{"formula": "AgCuHgGeS₄", "sg": "I-4, tetragonal", "case": "Ni_Cu", "xc": "the study of a defect (r²SCAN, along one configuration coordinate)", "Huang–Rhys parameter S of the defect center": 7.6, "room-temperature spectral width of the acceptor emission [eV]": 0.23}
{"formula": "orthorhombic SiSe2", "sg": "Ibam", "case": "As on Se's site", "xc": "the study of a defect (r²SCAN+rVV10, along one configuration coordinate)", "Huang–Rhys parameter S of the defect center": 6.0, "room-temperature spectral width of the acceptor emission [eV]": 0.31}